Within DFT (PBE), a neutral Al vacancy defect (Vac_Al) (14-fold site) in Al6Co2IrNi3 [I4/mmm] (simulation box of 24 atoms) is found to have an average displacement of first-nearest-neighbor atoms away from the defect site of -0.026 Å and a largest displacement of a host atom of 0.086 Å.
A neutral Ga vacancy defect (Vac_Ga) in Al4GaN5 [R3m] (simulation box of 40 atoms) was studied in DFT (PBEsol), where its average displacement of first-nearest-neighbor atoms away from the defect site equals 0.165 Å and its largest displacement of a host atom equals 0.208 Å.
A neutral Sb vacancy defect (Vac_Sb) in CoSb3 [Im-3] (simulation box of 32 atoms) was studied in r2SCAN meta-GGA, where its average displacement of first-nearest-neighbor atoms away from the defect site equals 0.055 Å and its largest displacement of a host atom equals 0.401 Å.
A neutral O vacancy defect (Vac_O) (site 6 of 6) in monoclinic O3W [P21/c] (simulation box of 32 atoms) was studied in r2SCAN meta-GGA (remark: doubtful: the result may have an error that comes from the set-up or the analysis), where its average displacement of first-nearest-neighbor atoms away from the defect site equals 0.230 Å.
Within DFT (PBEsol), a neutral Nb vacancy defect (Vac_Nb) (next to 2 C and 4 N) in CN4Nb3Ta2 [Cm] (simulation box of 30 atoms) is found to have an average displacement of first-nearest-neighbor atoms away from the defect site of 0.136 Å and a largest displacement of a host atom of 0.162 Å.
Within DFT (PBEsol), a neutral In vacancy (site 4 of 6) in In6GaP2As5 [Cm] (42-atom cell) is found to have an average displacement of first-nearest-neighbor atoms away from the defect site of -0.289 Å and a largest displacement of a host atom of 0.576 Å.
Neutral Ga on the Au site (Ga_Au) in AlAuGa [I-4m2] (+4.5% biaxial strain in the (001) plane, 24-atom supercell) was studied in DFT (PBEsol), where its average displacement of first-nearest-neighbor atoms away from the defect site equals 0.039 Å and its largest displacement of a host atom equals 0.083 Å.
A neutral Cr vacancy defect (Vac_Cr) in Cr2MgO4 [I41/amd] (simulation box of 28 atoms) was studied in r2SCAN meta-GGA, where its average displacement of first-nearest-neighbor atoms away from the defect site equals 0.175 Å and its largest displacement of a host atom equals 0.252 Å.
Within DFT-LDA, a neutral Al vacancy in AlB3P2As2 [R3m] (32-atom cell) is found to have an average displacement of first-nearest-neighbor atoms away from the defect site of -0.282 Å and a largest displacement of a host atom of 0.369 Å.
Within DFT (PBEsol), a neutral Pd-on-Pb antisite (6-fold site) in Pd3Pb2S2 [R-3m] (28-atom cell) is found to have an average displacement of first-nearest-neighbor atoms away from the defect site of -0.050 Å and a largest displacement of a host atom of 0.103 Å.
Within DFT (PBEsol), a neutral Nb vacancy defect (Vac_Nb) in Li2NbO6Ta [R3] (simulation box of 40 atoms) is found to have an average displacement of first-nearest-neighbor atoms away from the defect site of 0.278 Å and a largest displacement of a host atom of 0.668 Å.
Within DFT (PBEsol), a neutral Si vacancy (site 1 of 7) in GeSi7 [C2/m] (32-atom cell) (remark: doubtful: the cell, or its vacuum, may be too small for this result) is found to have an average displacement of first-nearest-neighbor atoms away from the defect site of 0.176 Å and a largest displacement of a host atom of 0.819 Å.
Within DFT (PBEsol), a neutral Cu vacancy (4-fold site) in SrCu2Sb2 [P4/nmm] (30-atom cell) is found to have an average displacement of first-nearest-neighbor atoms away from the defect site of -0.018 Å and a largest displacement of a host atom of 0.055 Å.
A neutral Zr vacancy defect (Vac_Zr) (site 2 of 2) in HfN5Zr4 [C2/m] (simulation box of 30 atoms) was studied in DFT (PBE), where its average displacement of first-nearest-neighbor atoms away from the defect site equals 0.088 Å and its largest displacement of a host atom equals 0.115 Å.
Neutral Ca on the Cu site (Ca_Cu) in CaCuO2 [P4/mmm] (simulation box of 32 atoms) was studied in DFT (PBE), where its average displacement of first-nearest-neighbor atoms away from the defect site equals 0.108 Å and its largest displacement of a host atom equals 0.157 Å.
Within DFT (PBE), a neutral Zn vacancy defect (Vac_Zn) (site 1 of 5) in Mg2O7Zn5 [R3m] (simulation box of 42 atoms) is found to have an average displacement of first-nearest-neighbor atoms away from the defect site of 0.261 Å and a largest displacement of a host atom of 0.286 Å.
A neutral N vacancy defect (Vac_N) in CNTaZr [R3m] (simulation box of 28 atoms) was studied in DFT (PBE), where its average displacement of first-nearest-neighbor atoms away from the defect site equals 0.051 Å and its largest displacement of a host atom equals 0.068 Å.
Within PBE+D3(BJ), a neutral S vacancy defect (Vac_S) (site 2 of 4) in MoS8W3 [P-6m2] (simulation box of 48 atoms) is found to have an average displacement of first-nearest-neighbor atoms away from the defect site of -0.046 Å and a largest displacement of a host atom of 0.052 Å.
Within DFT (PBEsol), neutral Y on the K site (Y_K) in KOSY [Pmm2] (simulation box of 32 atoms) is found to have an average displacement of first-nearest-neighbor atoms away from the defect site of -0.390 Å and a largest displacement of a host atom of 0.448 Å.
Within DFT (PBE), a neutral Al vacancy in theta-Al2Cu [I4/mcm] (24-atom cell) is found to have an average displacement of first-nearest-neighbor atoms away from the defect site of -0.019 Å and a largest displacement of a host atom of 0.111 Å.
A neutral W vacancy defect (Vac_W) (site 2 of 2) in MoNbS8W2 [Pmm2] (simulation box of 24 atoms) was studied in r2SCAN+D3(BJ), where its average displacement of first-nearest-neighbor atoms away from the defect site equals 0.045 Å and its largest displacement of a host atom equals 0.099 Å.
A neutral In vacancy defect (Vac_In) in Al2InN3 [Cmc21] (simulation box of 48 atoms) was studied in DFT (PBE), where its average displacement of first-nearest-neighbor atoms away from the defect site equals 0.191 Å and its largest displacement of a host atom equals 0.214 Å.
A neutral C vacancy in 3C-SiC [F-43m] (32-atom cell) was studied in r2SCAN meta-GGA, where its average displacement of first-nearest-neighbor atoms away from the defect site equals -0.014 Å and its largest displacement of a host atom equals 0.014 Å.
Within r2SCAN meta-GGA, a neutral O vacancy defect (Va_O) (site 4 of 8) in HfO8Ti2V [Pm] (simulation box of 24 atoms) is found to have an average displacement of first-nearest-neighbor atoms away from the defect site of 0.244 Å and a largest displacement of a host atom of 0.302 Å.
Within r2SCAN meta-GGA, a neutral Cd-on-Zn antisite in Cd2MgZnS3Te [Pm] (32-atom cell) is found to have an average displacement of first-nearest-neighbor atoms away from the defect site of 0.165 Å and a largest displacement of a host atom of 0.175 Å.
Within DFT (PBE), a neutral O vacancy defect (Va_O) in scheelite-type LuO4V [I41/a] (simulation box of 24 atoms) is found to have an average displacement of first-nearest-neighbor atoms away from the defect site of 0.107 Å and a largest displacement of a host atom of 0.253 Å.
Within DFT (PBEsol), a neutral Te vacancy defect (Vac_Te) (site 1 of 2) in Pb5SeTe4 [I4/mmm] (simulation box of 30 atoms) is found to have an average displacement of first-nearest-neighbor atoms away from the defect site of -0.112 Å and a largest displacement of a host atom of 0.235 Å.
A neutral Hf vacancy defect (Vac_Hf) (site 2 of 2) in Hf3O8Zr [Pmm2] (simulation box of 24 atoms) was studied in DFT (PBEsol), where its average displacement of first-nearest-neighbor atoms away from the defect site equals 0.137 Å and its largest displacement of a host atom equals 0.181 Å.
Within DFT (PBEsol), a neutral O vacancy defect (Vac_O) (site 1 of 3) in O8Ti3Zr [C222] (simulation box of 36 atoms) is found to have an average displacement of first-nearest-neighbor atoms away from the defect site of 0.149 Å and a largest displacement of a host atom of 0.185 Å.
A neutral Mo vacancy defect (Vac_Mo) (next to 6 S) in Mo2S3Se [P-3m1] (simulation box of 36 atoms) was studied in PBE+D3(BJ), where its average displacement of first-nearest-neighbor atoms away from the defect site equals 0.057 Å and its largest displacement of a host atom equals 0.101 Å.
A neutral Mo vacancy defect (Vac_Mo) in CHfMo [P3m1] (simulation box of 27 atoms) was studied in DFT (PBE), where its average displacement of first-nearest-neighbor atoms away from the defect site equals 0.074 Å and its largest displacement of a host atom equals 0.087 Å.
Neutral Ni on the Si site (Ni_Si) in NiSi2Ti [P4/mmm] (simulation box of 32 atoms) was studied in DFT (PBE), where its average displacement of first-nearest-neighbor atoms away from the defect site equals -0.033 Å and its largest displacement of a host atom equals 0.207 Å.